DFT results

CH3C(CH2)N(a) → CH2C(CH2)N(a) + H(a) on NiSi(111)-Ni/Si by harmonic transition-state theory on optB88-vdW//rev-vdW-DF2 (remark: the same calculation in rev-vdW-DF2 missed its lab check on barriers; the surface itself rearranges) → log10 of the reverse reaction rate per site in s⁻¹ at unit coverages and 300 °C 1.1
elementary step cyclo[CH(SiH3)CHCHCHCH]* → c-C5H5* + SiH3* on the silicon-terminated tetragonal MoSi2(112) surface by harmonic transition-state theory on rev-vdW-DF2 (remark: this method missed its lab check on barriers; the surface itself rearranges; a much lower path may exist) → log10 of the reverse reaction rate per site in s⁻¹ at unit coverages and 300 °C -0.7
Ti(C5H5)Cl3(ad) + AlCl2(ad) → Ti(C5H5)Cl2(ad) + AlCl3(ad) on γ-TiAl(110) (Al-terminated) by harmonic transition-state theory on optB88-vdW//rev-vdW-DF2 (remark: the same calculation in rev-vdW-DF2 missed its lab check on barriers; the program warned about an electronic state; the saddle is only one stage's, and another may be higher; DFT didn't follow the whole path) → log10 of the reverse reaction rate per site in s⁻¹ at unit coverages and 300 °C 4.6
the reaction CH3OH* → CH3* + OH* on Mo(110) precovered with 10.7 F per nm², 1.12 nm² cell by harmonic transition-state theory on optB88-vdW//rev-vdW-DF2 (remark: the same calculation in rev-vdW-DF2 missed its lab check on clean surfaces' barriers; the layer has a lower arrangement that the search missed; counts from the reactant's rearranged layer; the top may be too high, as its layer is in a higher form than the reactant's) → log10 of the reverse reaction rate per site in s⁻¹ at unit coverages and 300 °C -7.1
reaction Ru(C6H6)(tmm)* → Ru(tmm)* + C6H6* on Ru(0001), tmm: trimethylenemethane by harmonic transition-state theory on RPBE//rev-vdW-DF2 (remark: the path may rise further; only an estimate, as no saddle converged) → log10 of the reverse reaction rate per site in s⁻¹ at unit coverages and 300 °C -13.7, log10 of the fraction of gas-phase collisions with the surface that lead to reaction at 300 °C -16.2
the reaction CCN* → CN* + C* on Co/Si-terminated CoSi(100) by harmonic transition-state theory on r2SCAN+rVV10//rev-vdW-DF2 (remark: the same calculation in rev-vdW-DF2 missed its lab check on barriers; the surface itself rearranges; the slab's lower magnetic state isn't used) → log10 of the reverse reaction rate per site in s⁻¹ at unit coverages and 300 °C 3.3
the reaction Al(CH3)3Br* → Al(CH3)2Br* + CH3* on Al-terminated Al3Ti(110) by harmonic transition-state theory on RPBE//rev-vdW-DF2 (remark: an adsorbate has partly split; only an estimate, as no saddle converged; further bonds break past the saddle) → log10 of the reverse reaction rate per site in s⁻¹ at unit coverages and 300 °C 8.4
the reaction RhCl(PF3)2* + Al(CH3)2* → Al(CH3)2Cl* + Rh(PF3)2* on Rh(211) by harmonic transition-state theory on r2SCAN+rVV10//rev-vdW-DF2 (remark: the same calculation in rev-vdW-DF2 missed its lab check on barriers; the barrier may be far too high, as the path may not begin at the reactant's lowest pose; only an estimate, as no saddle converged; the slab's lower magnetic state isn't used) → log10 of the reverse reaction rate per site in s⁻¹ at unit coverages and 300 °C 4.0
the reaction cyclo[CH(SiH)CHCHCHCH]* → (Cp)* + SiH* on Si-terminated C54-TiSi2(111) by harmonic transition-state theory on RPBE//rev-vdW-DF2 (remark: the surface itself rearranges) → log10 of the reverse reaction rate per site in s⁻¹ at unit coverages and 300 °C 8.4
surface reaction Mo(NH3)Cl3(ads) → MoCl3(ads) + NH3(ads) on Mo/N-terminated β-Mo2N(001) by harmonic transition-state theory on rev-vdW-DF2 (remark: this method missed its lab check on barriers; the program warned about an electronic state; the barrier may be far too high, as the path may not begin at the reactant's lowest pose) → log10 of the reverse reaction rate per site in s⁻¹ at unit coverages and 300 °C 6.5
the reaction Co(tmeda)Cl* + Al(CH3)3Cl* → Co(tmeda)(CH3)Cl* + Al(CH3)2Cl* on Al/Co-terminated CoAl(110), tmeda: tetramethylethylenediamine by harmonic transition-state theory on rev-vdW-DF2 (remark: this method missed its lab check on barriers; only an estimate, as no saddle converged) → log10 of the reverse reaction rate per site in s⁻¹ at unit coverages and 300 °C 4.3
dissociation of adsorbed Si2H6 into 2 adsorbed SiH3 on Ru/Si-terminated CsCl-type RuSi(110) by harmonic transition-state theory on r2SCAN+rVV10//rev-vdW-DF2 (remark: the same calculation in rev-vdW-DF2 missed its lab check on barriers; it probably has a faster way to split) → log10 of the reverse reaction rate per site in s⁻¹ at unit coverages and 300 °C 4.9, log10 of the fraction of gas-phase collisions with the surface that lead to reaction at 300 °C 0.0
reaction Al(CH3)3* → Al(CH3)2* + CH3* on Al/Ni-terminated NiAl(110) precovered with 7.5 Cl per nm², slab area 0.94 × 10⁻¹⁴ cm² per cell by harmonic transition-state theory on r2SCAN+rVV10//rev-vdW-DF2 (remark: the same calculation in rev-vdW-DF2 missed its lab check on clean surfaces' barriers; the layer rearranges into a higher form than its reference, and a lower one may exist) → log10 of the reverse reaction rate per site in s⁻¹ at unit coverages and 300 °C 0.8
the reaction CCN* → CN* + C* on Al/Sc-terminated Al3Sc(111) by harmonic transition-state theory on optB88-vdW//rev-vdW-DF2 (remark: the same calculation in rev-vdW-DF2 missed its lab check on barriers; an adsorbed atom has sunk below the surface; the surface itself rearranges) → log10 of the reverse reaction rate per site in s⁻¹ at unit coverages and 300 °C -1.2
the reaction Pt(CH3)2* + H* → Pt(CH3)* + CH4* on Si-terminated PtSi(011) (axes b < a < c) by harmonic transition-state theory on RPBE//rev-vdW-DF2 (remark: a much lower path may exist) → log10 of the reverse reaction rate per site in s⁻¹ at unit coverages and 300 °C -0.7
reaction Al(CH3)3Cl* + Cu* → Al(CH3)2Cl* + Cu(CH3)* on Cu(111) by harmonic transition-state theory on r2SCAN+rVV10//rev-vdW-DF2 (remark: the same calculation in rev-vdW-DF2 missed its lab check on barriers; the saddle is only one stage's, and another may be higher; a lower minimum than the products' lies just after the saddle; DFT didn't follow the whole path) → log10 of the reverse reaction rate per site in s⁻¹ at unit coverages and 300 °C 6.2
AlFI3(a) → AlI3(a) + F(a) on RhAl(110)-Al/Rh by harmonic transition-state theory on rev-vdW-DF2 (remark: this method missed its lab check on barriers; only an estimate, as no saddle converged; further bonds break past the saddle) → log10 of the reverse reaction rate per site in s⁻¹ at unit coverages and 300 °C 10.3
reaction Ti(CH3CH(CH3)O)2(NH)* + H* → Ti(CH3CH(CH3)O)(NH)* + CH3CH(CH3)OH* on N/Ti-terminated TiN(100) by harmonic transition-state theory on RPBE//rev-vdW-DF2 (remark: the saddle is only one stage's, and another may be higher; a lower minimum than the products' lies just after the saddle; DFT didn't follow the whole path) → log10 of the reverse reaction rate per site in s⁻¹ at unit coverages and 300 °C 9.5
Ta(C2H5)Cl4* dissociation to TaCl4* + C2H5* on Al3Ta(110)-Al by harmonic transition-state theory on r2SCAN+rVV10//rev-vdW-DF2 (remark: the same calculation in rev-vdW-DF2 missed its lab check on barriers; the program warned about an electronic state) → log10 of the reverse reaction rate per site in s⁻¹ at unit coverages and 300 °C -0.2
elementary step SiBr3I* + * → SiBr3* + I* on TaSi2(10-12) with Si termination by harmonic transition-state theory on r2SCAN+rVV10//rev-vdW-DF2 (remark: the same calculation in rev-vdW-DF2 missed its lab check on barriers; the surface itself rearranges) → log10 of the reverse reaction rate per site in s⁻¹ at unit coverages and 300 °C -3.3
surface step Al(CH3)2Cl* + CuCl* → Al(CH3)2Cl2* + Cu* on the aluminum-terminated (001) face of θ-CuAl2 by harmonic transition-state theory on optB88-vdW//rev-vdW-DF2 (remark: the same calculation in rev-vdW-DF2 missed its lab check on barriers; the surface itself rearranges; further bonds break past the saddle) → log10 of the reverse reaction rate per site in s⁻¹ at unit coverages and 300 °C 6.9